Relaxed structures from a DFT study of Ti on Al's site next to Zr on Al's site in AlN (P63mc)

They can include metastable forms and reference structures, such as a clean host or a free molecule. Learned potentials proposed many of the starting structures, and made any amorphous part.

A periodic cell (Al148N150TiZr, charge +1, net moment 1 μB), relaxed in HSE06:
300
Lattice="15.5237 0 0 -7.7618 13.4439 0 0 0 14.9044" pbc="T T T"
Al 1.522 9.815 0.002
Al 4.686 9.815 0.002
Al -6.194 12.55 -0.001
Al -3.121 12.55 -0.001
Al -0.057 12.55 0.002
Al 6.265 12.55 0.002
N 9.157 1.873 1.843
N 12.575 1.873 1.843
N 0.04 1.799 1.891
N 3.104 1.797 1.893
N 6.168 1.799 1.891
N -1.527 4.508 1.892
N 1.558 4.485 1.894
N 4.65 4.485 1.894
N 7.736 4.509 1.892
N 10.866 4.47 1.893
N -3.105 7.169 1.895
N 0 7.164 1.895
N 3.104 7.164 1.895
N 6.208 7.164 1.895
N 9.313 7.168 1.895
N 1.532 9.812 1.895
N 4.676 9.812 1.895
N -4.658 9.858 1.895
N -1.556 9.856 1.897
N 7.764 9.856 1.897
N 3.104 12.349 1.896
N -6.206 12.548 1.899
N -3.109 12.548 1.899
N -0.003 12.547 1.904
N 6.211 12.547 1.904
Zr 10.866 0.881 2.334
Al 1.572 0.895 2.487
Al 4.636 0.895 2.487
Al 7.681 0.896 2.491
Al 14.051 0.896 2.491
Al 0.014 3.592 2.481
Al 3.104 3.587 2.482
Al 6.194 3.592 2.481
Al 9.274 3.645 2.486
Al 12.458 3.645 2.486
Al -1.547 6.287 2.487
Al 1.553 6.272 2.483
Al 4.655 6.272 2.483
Al 7.755 6.287 2.487
Al 10.866 6.279 2.48
Al -0.018 8.941 2.491
Al 3.104 8.946 2.486
Al 6.226 8.941 2.491
Al -3.11 8.961 2.483
Al 9.318 8.961 2.483
Al -4.658 11.647 2.486
Al -1.567 11.643 2.489
Al 1.508 11.572 2.499
Al 4.701 11.572 2.499
Al 7.776 11.643 2.489
N 1.554 0.894 4.383
N 4.654 0.894 4.383
N 7.757 0.895 4.383
N 10.866 0.891 4.421
N 13.975 0.895 4.383
N 0 3.584 4.38
N 3.104 3.584 4.38
N 6.208 3.584 4.38
N 9.311 3.583 4.378
N 12.421 3.583 4.378
N -1.554 6.274 4.383
N 1.551 6.274 4.38
N 4.657 6.274 4.38
N 7.762 6.274 4.383
N 10.866 6.269 4.377
N -3.107 8.961 4.379
N -0.005 8.959 4.387
N 3.104 8.963 4.385
N 6.213 8.959 4.387
N 9.315 8.961 4.379
N -4.658 11.649 4.382
N -1.554 11.65 4.384
N 1.544 11.642 4.39
N 4.664 11.642 4.39
N 7.763 11.65 4.384
Al 0.009 1.795 4.974
Al 3.104 1.794 4.971
Al 6.199 1.795 4.974
Al 9.291 1.803 4.995
Al 12.441 1.803 4.995
Al -1.546 4.485 4.973
Al 1.554 4.482 4.967
Al 4.654 4.482 4.967
Al 7.754 4.485 4.973
Al 10.866 4.483 4.971
Al -3.106 7.17 4.968
Al 0 7.166 4.972
Al 3.104 7.166 4.968
Al 6.209 7.166 4.972
Al 9.315 7.17 4.968
Al 1.548 9.846 4.982
Al 4.661 9.846 4.982
Al -4.658 9.857 4.968
Al -1.557 9.855 4.971
Al 7.765 9.855 4.971
Al -6.207 12.546 4.97
Al -3.109 12.546 4.97
Al -0.007 12.543 4.98
Al 3.104 12.514 4.992
Al 6.215 12.543 4.98
N -0.001 1.792 6.867
N 3.104 1.793 6.865
N 6.209 1.792 6.867
N 9.313 1.792 6.88
N 12.419 1.792 6.88
N -1.554 4.48 6.866
N 1.552 4.481 6.863
N 4.656 4.481 6.863
N 7.762 4.48 6.866
N 10.866 4.478 6.866
N -3.106 7.169 6.863
N 0 7.169 6.866
N 3.104 7.169 6.864
N 6.209 7.169 6.866
N 9.315 7.169 6.863
N -4.658 9.858 6.864
N -1.554 9.858 6.866
N 1.551 9.86 6.877
N 4.657 9.86 6.877
N 7.763 9.858 6.866
N -6.21 12.548 6.865
N -3.106 12.548 6.865
N 0.002 12.547 6.876
N 3.104 12.542 6.88
N 6.206 12.547 6.876
Al 1.554 0.895 7.452
Al 4.654 0.895 7.452
Al 7.756 0.896 7.462
Al 10.866 0.892 7.468
Al 13.976 0.896 7.462
Al 0.002 3.586 7.452
Al 3.104 3.586 7.451
Al 6.206 3.586 7.452
Al 9.313 3.589 7.461
Al 12.419 3.589 7.461
Al -1.554 6.275 7.45
Al 1.552 6.273 7.451
Al 4.656 6.273 7.451
Al 7.762 6.275 7.45
Al 10.866 6.275 7.45
Al -3.107 8.962 7.451
Al -0.005 8.96 7.453
Al 3.104 8.958 7.455
Al 6.213 8.96 7.453
Al 9.315 8.962 7.451
Al -4.658 11.65 7.451
Al -1.557 11.649 7.452
Al 1.551 11.649 7.471
Al 4.657 11.649 7.471
Al 7.766 11.649 7.452
N 1.553 0.896 9.347
N 4.655 0.896 9.347
N 0.001 3.587 9.346
N 3.104 3.586 9.347
N 6.207 3.587 9.346
N -1.554 6.275 9.345
N 1.552 6.274 9.347
N 4.656 6.274 9.347
N 7.762 6.275 9.345
N 10.866 6.275 9.346
N -3.106 8.963 9.347
N -0.004 8.963 9.348
N 3.104 8.96 9.349
N 6.212 8.963 9.348
N 9.315 8.963 9.347
N -4.658 11.65 9.346
N -1.556 11.65 9.346
N 7.765 11.65 9.346
N 7.76 0.9 9.357
N 10.866 0.892 9.375
N 13.972 0.9 9.357
N 9.313 3.586 9.356
N 12.419 3.586 9.356
N 1.557 11.656 9.377
N 4.651 11.656 9.377
Al 0.006 1.797 9.933
Al 3.104 1.795 9.932
Al 6.202 1.797 9.933
Al 9.31 1.796 9.944
Al 12.422 1.796 9.944
Al -1.548 4.486 9.93
Al 1.554 4.483 9.933
Al 4.655 4.483 9.933
Al 7.756 4.486 9.93
Al 10.866 4.487 9.933
Al -3.106 7.172 9.932
Al -0.001 7.169 9.931
Al 3.104 7.167 9.935
Al 6.209 7.169 9.931
Al 9.314 7.172 9.932
Al 1.55 9.849 9.931
Al 4.658 9.849 9.931
Al -4.658 9.859 9.933
Al -1.556 9.858 9.933
Al 7.764 9.858 9.933
Al -6.207 12.548 9.932
Al -3.109 12.548 9.932
Al -0.012 12.549 9.93
Al 6.22 12.549 9.93
Al 3.104 12.551 9.976
N 0.008 1.798 11.828
N 3.104 1.797 11.828
N 6.201 1.798 11.828
N 9.306 1.801 11.848
N 12.426 1.801 11.848
N -1.544 4.488 11.824
N 1.554 4.484 11.83
N 4.654 4.484 11.83
N 7.753 4.488 11.824
N 10.866 4.489 11.828
N -3.105 7.172 11.83
N 0 7.168 11.826
N 3.104 7.171 11.833
N 6.208 7.168 11.826
N 9.313 7.172 11.83
N 1.549 9.846 11.825
N 4.66 9.846 11.825
N -4.658 9.86 11.831
N -1.555 9.86 11.832
N 7.763 9.86 11.832
N -6.205 12.55 11.828
N -3.11 12.55 11.828
N -0.019 12.551 11.823
N 6.227 12.551 11.823
N 3.104 12.554 11.931
Al 1.558 0.897 12.413
Al 4.65 0.897 12.413
Al 7.743 0.896 12.404
Al 10.866 0.943 12.443
Al 13.989 0.896 12.405
Al 0.005 3.59 12.413
Al 3.104 3.587 12.415
Al 6.204 3.59 12.413
Al 9.306 3.61 12.403
Al 12.426 3.61 12.403
Al -1.551 6.279 12.412
Al 1.552 6.275 12.415
Al 4.657 6.275 12.415
Al 7.76 6.279 12.412
Al 10.866 6.282 12.416
Al -3.108 8.963 12.417
Al -0.009 8.954 12.414
Al 3.104 8.959 12.415
Al 6.217 8.954 12.414
Al 9.316 8.963 12.417
Al -1.569 11.65 12.417
Al 1.505 11.628 12.39
Al 4.703 11.628 12.39
Al 7.777 11.65 12.417
Al -4.658 11.651 12.416
N 1.56 0.896 14.311
N 4.648 0.896 14.311
N 7.736 0.894 14.302
N 13.996 0.894 14.302
N 0.004 3.59 14.314
N 3.104 3.587 14.313
N 6.204 3.59 14.314
N 9.297 3.633 14.297
N 12.435 3.633 14.297
N -1.552 6.283 14.309
N 1.552 6.277 14.315
N 4.656 6.277 14.315
N 7.761 6.283 14.309
N 10.866 6.282 14.315
N -0.02 8.944 14.31
N 6.228 8.944 14.31
N -3.11 8.962 14.315
N 3.104 8.97 14.318
N 9.318 8.962 14.315
N -4.658 11.649 14.314
N -1.584 11.648 14.317
N 1.428 11.594 14.287
N 4.78 11.594 14.287
N 7.792 11.648 14.317
N 10.866 1.028 14.376
Ti 3.104 12.461 14.735
Al 9.243 1.86 14.843
Al 12.489 1.86 14.844
Al 0.023 1.801 14.896
Al 3.104 1.797 14.899
Al 6.185 1.8 14.896
Al -1.535 4.505 14.897
Al 1.557 4.486 14.9
Al 4.651 4.486 14.9
Al 7.743 4.505 14.897
Al 10.866 4.494 14.89
Al -3.105 7.173 14.899
Al -0.004 7.163 14.902
Al 3.104 7.167 14.902
Al 6.212 7.163 14.902
Al 9.313 7.173 14.899
Al -4.658 9.859 14.9
Al -1.562 9.854 14.9
Al 7.771 9.854 14.9

A periodic cell (Al148N150TiZr, net moment 2 μB), relaxed in HSE06:
300
Lattice="15.5237 0 0 -7.7618 13.4439 0 0 0 14.9044" pbc="T T T"
Al 1.556 4.486 -0.001
Al 4.652 4.486 -0.001
Al -0.002 7.167 0.001
Al 3.104 7.171 0.003
Al 6.211 7.167 0.001
Al 1.527 9.83 0.012
Al 4.681 9.83 0.012
Al -4.658 9.861 -0.001
Al -1.556 9.86 -0.001
Al 7.764 9.86 -0.001
Al -6.199 12.551 0.002
Al -3.116 12.551 0.002
Al -0.029 12.552 0.016
Al 6.237 12.552 0.016
N 9.124 1.899 1.836
N 12.608 1.899 1.835
N 0.046 1.797 1.893
N 3.104 1.795 1.896
N 6.162 1.797 1.893
N -1.527 4.514 1.894
N 1.558 4.483 1.896
N 4.65 4.483 1.896
N 7.735 4.514 1.894
N 10.866 4.475 1.89
N -3.106 7.17 1.897
N -0.004 7.158 1.899
N 3.104 7.159 1.9
N 6.212 7.158 1.899
N 9.314 7.17 1.897
N 1.519 9.788 1.904
N 4.69 9.788 1.904
N -4.658 9.858 1.898
N -1.558 9.854 1.902
N 7.767 9.854 1.902
N -6.204 12.547 1.902
N -3.111 12.547 1.902
N -0.007 12.544 1.917
N 6.215 12.544 1.917
N 3.104 12.233 1.976
Zr 10.866 0.808 2.133
Al 1.571 0.894 2.49
Al 4.637 0.894 2.49
Al 7.691 0.9 2.492
Al 14.041 0.9 2.492
Al 0.009 3.589 2.481
Al 3.104 3.585 2.483
Al 6.199 3.589 2.481
Al 9.278 3.636 2.487
Al 12.454 3.635 2.487
Al -1.55 6.284 2.49
Al 1.552 6.271 2.485
Al 4.657 6.271 2.485
Al 7.758 6.284 2.49
Al 10.866 6.276 2.479
Al -0.023 8.932 2.496
Al 3.104 8.948 2.489
Al 6.231 8.932 2.496
Al -3.11 8.961 2.485
Al 9.319 8.961 2.485
Al -4.658 11.647 2.488
Al -1.567 11.644 2.493
Al 1.498 11.551 2.52
Al 4.711 11.551 2.52
Al 7.775 11.644 2.493
N 1.556 0.893 4.387
N 4.653 0.893 4.387
N 7.751 0.891 4.384
N 10.866 0.877 4.356
N 13.981 0.891 4.384
N 0 3.583 4.38
N 3.104 3.582 4.382
N 6.208 3.583 4.38
N 9.311 3.585 4.379
N 12.42 3.585 4.379
N -1.556 6.271 4.387
N 1.55 6.271 4.384
N 4.658 6.271 4.384
N 7.764 6.271 4.387
N 10.866 6.27 4.378
N -3.108 8.959 4.383
N -0.01 8.95 4.394
N 3.104 8.957 4.391
N 6.218 8.95 4.394
N 9.316 8.959 4.383
N -4.658 11.647 4.385
N -1.561 11.646 4.39
N 1.527 11.623 4.412
N 4.681 11.623 4.412
N 7.769 11.646 4.39
Al 3.104 12.527 4.943
Al 0.004 1.792 4.973
Al 3.104 1.792 4.973
Al 6.204 1.792 4.973
Al 9.319 1.781 4.95
Al 12.413 1.781 4.95
Al -1.551 4.478 4.971
Al 1.553 4.479 4.967
Al 4.656 4.479 4.967
Al 7.759 4.478 4.971
Al 10.866 4.478 4.966
Al -3.107 7.168 4.969
Al -0.003 7.161 4.976
Al 3.104 7.164 4.97
Al 6.211 7.162 4.976
Al 9.315 7.168 4.969
Al 1.546 9.839 4.989
Al 4.662 9.839 4.989
Al -4.658 9.856 4.971
Al -1.558 9.853 4.974
Al 7.766 9.853 4.974
Al -6.206 12.545 4.973
Al -3.109 12.545 4.973
Al -0.008 12.541 4.98
Al 6.216 12.541 4.98
N 0.001 1.792 6.868
N 3.104 1.793 6.868
N 6.207 1.792 6.868
N 9.316 1.788 6.857
N 12.416 1.788 6.857
N -1.553 4.479 6.866
N 1.552 4.48 6.864
N 4.656 4.48 6.864
N 7.761 4.479 6.866
N 10.866 4.48 6.863
N -3.107 7.169 6.865
N -0.001 7.166 6.871
N 3.104 7.166 6.867
N 6.209 7.166 6.871
N 9.315 7.169 6.865
N -4.658 9.858 6.868
N -1.555 9.856 6.87
N 1.551 9.851 6.884
N 4.657 9.851 6.884
N 7.763 9.856 6.87
N -6.209 12.547 6.868
N -3.107 12.547 6.868
N -0.002 12.546 6.878
N 3.104 12.541 6.858
N 6.21 12.546 6.878
Al 7.762 0.897 7.449
Al 10.866 0.887 7.446
Al 13.97 0.897 7.45
Al 9.314 3.581 7.445
Al 12.418 3.581 7.445
Al 10.866 6.273 7.449
Al 1.553 0.895 7.452
Al 4.655 0.895 7.452
Al 0.001 3.585 7.45
Al 3.104 3.585 7.452
Al 6.207 3.585 7.45
Al -1.555 6.272 7.451
Al 1.552 6.271 7.454
Al 4.656 6.271 7.454
Al 7.763 6.272 7.451
Al -3.107 8.961 7.454
Al -0.005 8.959 7.458
Al 3.104 8.955 7.46
Al 6.213 8.959 7.458
Al 9.315 8.961 7.454
Al -4.658 11.65 7.454
Al -1.556 11.649 7.454
Al 7.764 11.649 7.454
Al 1.557 11.651 7.457
Al 4.652 11.651 7.457
N 1.553 0.896 9.348
N 4.655 0.896 9.348
N 7.76 0.901 9.348
N 13.971 0.901 9.348
N 0.002 3.588 9.345
N 3.104 3.587 9.348
N 6.206 3.588 9.345
N 9.313 3.587 9.344
N 12.419 3.587 9.344
N -1.554 6.277 9.346
N 1.553 6.275 9.35
N 4.655 6.275 9.35
N 7.762 6.277 9.346
N 10.866 6.277 9.345
N -1.556 11.651 9.348
N 7.764 11.651 9.348
N 10.866 0.894 9.359
N -3.106 8.964 9.351
N -0.004 8.964 9.352
N 3.104 8.96 9.353
N 6.212 8.964 9.352
N 9.314 8.964 9.351
N -4.658 11.651 9.35
N 1.56 11.657 9.366
N 4.649 11.657 9.366
Al 0.003 1.797 9.929
Al 3.104 1.794 9.933
Al 6.205 1.797 9.929
Al 9.311 1.797 9.933
Al 12.421 1.797 9.933
Al -1.549 4.485 9.926
Al 1.553 4.483 9.935
Al 4.655 4.483 9.935
Al 7.757 4.485 9.926
Al 10.866 4.486 9.924
Al -3.106 7.172 9.934
Al 0 7.171 9.934
Al 3.104 7.17 9.94
Al 6.208 7.171 9.934
Al 9.314 7.172 9.934
Al -4.658 9.86 9.937
Al -1.555 9.86 9.938
Al 1.552 9.855 9.933
Al 4.656 9.855 9.933
Al 7.763 9.86 9.938
Al -6.209 12.548 9.935
Al -3.107 12.548 9.935
Al -0.006 12.55 9.927
Al 6.214 12.55 9.927
Al 3.104 12.556 9.973
N 0.008 1.8 11.824
N 3.104 1.797 11.829
N 6.2 1.8 11.824
N 9.303 1.808 11.834
N 12.429 1.808 11.834
N -1.542 4.492 11.819
N 1.554 4.486 11.832
N 4.654 4.486 11.832
N 7.75 4.492 11.819
N 10.866 4.492 11.82
N -3.105 7.175 11.831
N 0.002 7.172 11.828
N 3.104 7.173 11.837
N 6.206 7.172 11.828
N 9.313 7.175 11.831
N -4.658 9.862 11.834
N -1.554 9.863 11.835
N 1.551 9.853 11.826
N 4.657 9.853 11.826
N 7.762 9.863 11.835
N -6.207 12.551 11.831
N -3.109 12.551 11.831
N -0.014 12.552 11.819
N 6.222 12.552 11.819
N 3.104 12.569 11.923
Al 1.556 0.899 12.415
Al 4.652 0.899 12.415
Al 7.745 0.897 12.401
Al 13.987 0.897 12.401
Al 10.866 0.958 12.438
Al 0.003 3.591 12.414
Al 3.104 3.588 12.417
Al 6.205 3.591 12.414
Al 9.305 3.613 12.4
Al 12.427 3.613 12.4
Al -1.55 6.282 12.414
Al 1.552 6.277 12.42
Al 4.656 6.277 12.42
Al 7.758 6.282 12.414
Al 10.866 6.283 12.417
Al -3.106 8.966 12.421
Al -0.004 8.961 12.419
Al 3.104 8.966 12.424
Al 6.212 8.961 12.419
Al 9.314 8.966 12.421
Al 1.515 11.637 12.413
Al 4.693 11.637 12.413
Al -4.658 11.654 12.42
Al -1.561 11.655 12.425
Al 7.769 11.655 12.425
N 1.562 0.897 14.311
N 4.646 0.897 14.311
N 7.728 0.895 14.293
N 14.003 0.895 14.293
N 0.004 3.591 14.315
N 3.104 3.587 14.315
N 6.204 3.591 14.315
N 9.29 3.646 14.288
N 12.442 3.646 14.288
N -1.55 6.288 14.309
N 1.552 6.276 14.318
N 4.656 6.276 14.318
N 7.758 6.288 14.309
N 10.866 6.286 14.315
N -0.017 8.945 14.313
N 6.225 8.945 14.313
N -3.108 8.966 14.318
N 3.104 8.968 14.324
N 9.316 8.966 14.318
N 1.433 11.593 14.296
N 4.775 11.593 14.296
N -4.658 11.652 14.317
N -1.577 11.655 14.323
N 7.786 11.655 14.323
N 10.866 1.091 14.357
Ti 3.104 12.553 14.804
Al 0.022 1.799 14.899
Al 3.104 1.797 14.903
Al 6.186 1.799 14.9
Al 9.224 1.87 14.85
Al 12.508 1.871 14.85
Al -1.535 4.51 14.901
Al 7.743 4.51 14.901
Al 10.866 4.492 14.889
Al -3.104 7.176 14.901
Al 9.312 7.176 14.901

A periodic cell (Al148N150TiZr, charge -1, net moment 1 μB), relaxed in HSE06:
300
Lattice="15.5237 0 0 -7.7618 13.4439 0 0 0 14.9044" pbc="T T T"
Al 0.013 1.8 0.01
Al 3.104 1.799 0.005
Al 6.195 1.8 0.01
Al 9.265 1.893 0.042
Al 12.467 1.894 0.042
Al -1.528 4.513 0.014
Al 1.558 4.485 0.002
Al 4.65 4.485 0.002
Al 7.736 4.513 0.014
Al 10.866 4.484 0.002
Al -3.105 7.171 0.001
Al -0.003 7.161 0.007
Al 6.211 7.161 0.007
Al 9.313 7.171 0.001
Al 1.515 9.821 0
Al 4.693 9.821 0
Al -4.658 9.859 0
Al -0.068 12.543 0.007
Al 6.276 12.543 0.007
Al -6.19 12.551 0.007
Al -3.126 12.551 0.007
N 0.012 1.801 1.908
N 3.104 1.799 1.903
N 6.197 1.801 1.908
N 9.281 1.826 1.935
N 12.451 1.826 1.935
N -1.541 4.497 1.913
N 1.556 4.487 1.901
N 4.652 4.487 1.901
N 7.749 4.497 1.913
N 10.866 4.487 1.908
N -3.104 7.173 1.901
N 0.002 7.173 1.906
N 3.104 7.175 1.895
N 6.206 7.173 1.906
N 9.312 7.173 1.901
N -4.658 9.861 1.899
N -1.556 9.861 1.897
N 1.547 9.857 1.896
N 4.661 9.857 1.896
N 7.764 9.861 1.897
N -6.204 12.552 1.906
N -3.112 12.552 1.906
N -0.017 12.554 1.903
N 3.104 12.57 1.891
N 6.225 12.554 1.903
Al 10.866 0.905 2.431
Al 1.571 11.673 2.449
Al 4.637 11.673 2.449
Al 1.556 0.9 2.49
Al 4.652 0.9 2.49
Al 7.753 0.902 2.493
Al 13.979 0.902 2.493
Al 0.004 3.592 2.491
Al 3.104 3.59 2.488
Al 6.204 3.592 2.491
Al 9.307 3.604 2.504
Al 12.425 3.604 2.504
Al -1.55 6.283 2.493
Al 1.554 6.279 2.485
Al 4.654 6.279 2.485
Al 7.758 6.283 2.493
Al 10.866 6.278 2.485
Al -3.106 8.965 2.483
Al -0.001 8.969 2.484
Al 3.104 8.972 2.477
Al 6.209 8.969 2.484
Al 9.314 8.965 2.483
Al -4.658 11.652 2.49
Al -1.556 11.653 2.487
Al 7.765 11.653 2.487
N 1.555 0.898 4.386
N 4.653 0.898 4.386
N 7.756 0.899 4.393
N 10.866 0.911 4.366
N 13.976 0.899 4.393
N 0.003 3.589 4.388
N 3.104 3.587 4.386
N 6.205 3.589 4.388
N 9.311 3.598 4.4
N 12.421 3.598 4.4
N -1.553 6.279 4.389
N 1.553 6.275 4.382
N 4.655 6.275 4.382
N 7.761 6.279 4.389
N 10.866 6.279 4.384
N -3.107 8.963 4.381
N -0.003 8.964 4.381
N 3.104 8.964 4.377
N 6.211 8.964 4.381
N 9.315 8.963 4.381
N -4.658 11.651 4.386
N -1.558 11.651 4.383
N 1.549 11.654 4.368
N 4.659 11.654 4.368
N 7.766 11.651 4.383
Al 3.104 12.561 4.939
Al 0.002 1.795 4.969
Al 3.104 1.795 4.972
Al 6.206 1.795 4.969
Al 9.32 1.793 4.963
Al 12.411 1.793 4.963
Al -1.549 4.486 4.974
Al 1.553 4.484 4.972
Al 4.655 4.484 4.972
Al 7.757 4.486 4.974
Al 10.866 4.488 4.976
Al -3.106 7.173 4.97
Al 0.001 7.173 4.967
Al 3.104 7.174 4.965
Al 6.207 7.173 4.967
Al 9.314 7.173 4.97
Al -4.658 9.859 4.968
Al -1.555 9.859 4.964
Al 1.552 9.868 4.955
Al 4.656 9.868 4.955
Al 7.763 9.859 4.964
Al -6.209 12.549 4.968
Al -3.106 12.549 4.968
Al 0.002 12.546 4.959
Al 6.207 12.546 4.959
N 0.004 1.795 6.863
N 3.104 1.794 6.868
N 6.204 1.795 6.863
N 9.319 1.788 6.872
N 12.412 1.788 6.872
N -1.55 4.48 6.869
N 1.553 4.481 6.869
N 4.655 4.481 6.869
N 7.758 4.48 6.869
N 10.866 4.484 6.869
N -3.107 7.169 6.867
N 0 7.167 6.862
N 3.104 7.167 6.86
N 6.208 7.167 6.862
N 9.315 7.169 6.867
N -4.658 9.857 6.865
N -1.557 9.855 6.859
N 1.55 9.857 6.855
N 4.658 9.857 6.855
N 7.765 9.855 6.859
N -6.208 12.548 6.863
N -3.108 12.548 6.863
N -0.004 12.544 6.858
N 3.104 12.55 6.856
N 6.212 12.544 6.858
Al 7.758 0.895 7.439
Al 13.974 0.895 7.439
Al 9.314 3.584 7.45
Al 12.418 3.584 7.45
Al -0.003 8.961 7.441
Al 3.104 8.961 7.438
Al 6.211 8.961 7.441
Al -4.658 11.65 7.45
Al -1.556 11.648 7.442
Al 7.764 11.648 7.442
Al 1.552 11.651 7.441
Al 4.656 11.651 7.441
Al 1.552 0.896 7.453
Al 4.656 0.896 7.453
Al 10.866 0.886 7.478
Al 0.001 3.583 7.456
Al 3.104 3.585 7.456
Al 6.208 3.583 7.456
Al -1.553 6.272 7.452
Al 1.552 6.273 7.451
Al 4.656 6.273 7.451
Al 7.761 6.272 7.452
Al 10.866 6.272 7.458
Al -3.106 8.96 7.453
Al 9.314 8.96 7.452
N 1.554 0.893 9.348
N 4.654 0.893 9.348
N 7.748 0.892 9.328
N 13.984 0.892 9.328
N 9.313 3.587 9.341
N 12.419 3.587 9.341
N -1.555 6.27 9.345
N 1.551 6.27 9.348
N 4.657 6.27 9.348
N 7.764 6.27 9.345
N -3.108 8.956 9.349
N -0.012 8.952 9.332
N 3.104 8.953 9.33
N 6.22 8.952 9.332
N 9.317 8.956 9.349
N -4.658 11.645 9.345
N -1.565 11.642 9.335
N 1.54 11.639 9.338
N 4.668 11.639 9.338
N 7.773 11.642 9.335
N 10.866 0.874 9.411
N 0.001 3.58 9.353
N 3.104 3.583 9.352
N 6.207 3.58 9.353
N 10.866 6.268 9.354
Al 0.002 1.786 9.945
Al 3.104 1.789 9.939
Al 6.206 1.786 9.945
Al 9.286 1.797 9.935
Al 12.446 1.797 9.935
Al -1.553 4.479 9.938
Al 1.551 4.478 9.94
Al 4.657 4.478 9.94
Al 7.761 4.479 9.938
Al 10.866 4.472 9.943
Al -3.106 7.164 9.938
Al -0.004 7.164 9.932
Al 3.104 7.167 9.936
Al 6.212 7.164 9.932
Al 9.314 7.164 9.938
Al 1.544 9.839 9.915
Al 4.664 9.839 9.915
Al -4.658 9.855 9.935
Al -1.555 9.854 9.932
Al 7.763 9.854 9.932
Al -6.207 12.544 9.932
Al -3.109 12.544 9.932
Al -0.015 12.547 9.912
Al 6.223 12.547 9.912
Al 3.104 12.491 9.97
N 0.023 1.787 11.842
N 3.104 1.792 11.835
N 6.185 1.787 11.842
N 9.187 1.847 11.806
N 12.545 1.847 11.806
N -1.538 4.497 11.83
N 1.554 4.479 11.836
N 4.654 4.479 11.836
N 7.746 4.497 11.83
N 10.866 4.472 11.842
N -3.107 7.165 11.836
N -0.005 7.155 11.826
N 3.104 7.163 11.832
N 6.213 7.155 11.826
N 9.315 7.165 11.836
N 1.523 9.795 11.797
N 4.685 9.795 11.797
N -4.658 9.855 11.833
N -1.561 9.85 11.831
N 7.769 9.85 11.831
N -6.198 12.545 11.828
N -3.118 12.545 11.828
N -0.046 12.546 11.795
N 6.254 12.546 11.795
N 3.104 12.33 11.855
Al 1.561 0.892 12.424
Al 4.647 0.892 12.424
Al 7.743 0.881 12.441
Ti 10.866 0.901 12.39
Al 13.989 0.881 12.441
Al 0 3.58 12.421
Al 3.104 3.583 12.42
Al 6.208 3.58 12.421
Al 9.29 3.6 12.436
Al 12.442 3.6 12.436
Al -1.551 6.274 12.423
Al 1.551 6.272 12.418
Al 4.657 6.272 12.418
Al 7.759 6.274 12.423
Al 10.866 6.266 12.427
Al -0.016 8.938 12.42
Al 6.224 8.938 12.42
Al -3.11 8.956 12.422
Al 3.104 8.968 12.405
Al 9.318 8.956 12.422
Al -4.658 11.647 12.421
Al -1.573 11.645 12.418
Al 1.464 11.584 12.369
Al 4.744 11.583 12.369
Al 7.781 11.645 12.418
N 1.316 11.526 14.243
N 4.892 11.527 14.243
N 1.561 0.898 14.325
N 4.647 0.898 14.325
N 7.748 0.904 14.344
N 13.984 0.904 14.344
N 0.009 3.592 14.325
N 3.104 3.587 14.32
N 6.199 3.592 14.325
N 9.27 3.665 14.327
N 12.462 3.665 14.327
N -1.548 6.288 14.321
N 1.553 6.275 14.319
N 4.655 6.275 14.319
N 7.756 6.288 14.321
N 10.866 6.282 14.323
N -0.029 8.924 14.317
N 6.238 8.924 14.317
N -3.112 8.96 14.319
N 3.104 8.971 14.31
N 9.32 8.96 14.319
N -4.658 11.649 14.318
N -1.61 11.649 14.315
N 7.818 11.649 14.315
N 10.866 1.267 14.407
Zr 3.104 12.628 14.425
Al 3.104 7.176 14.898
Al -1.56 9.857 14.899
Al 7.768 9.857 14.899
